Task: estimate the RPBE//r2SCAN+rVV10 result for the reaction O-H* + Ta(OEt)5 → O-Ta(OEt)4* + EtOH (first ligand exchange) on (101)-oriented alpha-cristobalite SiO2 with a silanol number of 4.9 OH/nm2 (all single silanols) (slab area 1.63 nm² per cell) (remark: not checked against measurements).
Answer: E(pre-reaction complex) − E(surface) − E(gas-phase reactant) 0.42 eV, reaction energy from separated reactants to separated products 0.05 eV, energy of the separated products relative to the separated reactants for the best site identified 0.10 eV, ΔE_rxn from separated reactants to products still adsorbed on the surface -0.07 eV and desorption energy of the gaseous byproduct 0.12 eV

Q: What does HSE06-D3(BJ)//r2SCAN+rVV10 give for the etch step (*Ge)Si(OH)3 + HF(g) → *GeH + SiF(OH)3(g) (HF breaking the last Si-Ge back bond) on Ge(111), with one H on each top Ge atom (1.25 nm² cell) (remark: not checked against measurements)?
A: The E_ads = E(surface + reactant) − E(surface) − E(reactant) is -0.49 eV, the reaction energy from separated reactants to separated products is -0.89 eV, the E(adsorbed products) − E(separated reactants) is -1.20 eV and the desorption energy E_des of the volatile product is 0.30 eV.